Hf3S3Se2Te (P3m1), P substituting for Te, 1 in 4 by r2SCAN+D3(BJ) -> density of states within about 0.4 eV of the Fermi level 0.107 states/eV per atom
As3In5P2 (F222), S dopant on an As site (S(As)) (site 2 of 2), 1 out of 9 by r2SCAN -> lattice constant a 6.038 Å, lattice constant b 6.031 Å, lattice constant c 30.24 Å, mean distance from the doped site to its 4 nearest neighbours 2.653 Å, change in volume per atom 0.583 %
BaF8Mo2 (Immm), neutral Cu interstitial (Cu(i)), 33-atom host supercell by PBEsol (remark: not the ground state) -> theoretical widest gap near the Fermi level 0.683 eV, theoretical gap between filled and empty levels 0.683 eV
SrIr2CuGa4 (R-3m), (11-20) surface, 4.2 Å film by PBEsol -> work function 3.3 eV